Formula & Symmetry & Method & Lowest zone-center optical phonon frequency (negative if imaginary) [cm^-1] \\
\hline
TaMoW2 & P4/mmm & MACE-MPA-0 (machine-learned potential) & 132.0 \\